DFT results

Within vdW-DF-cx, ordered Zr0.5Ti0.5MoSi (space group Pmn2_1, orthorhombic) (remark: doubtful: it includes the strain energy of another functional's geometry) is found to have an E_form of -0.68 eV per atom.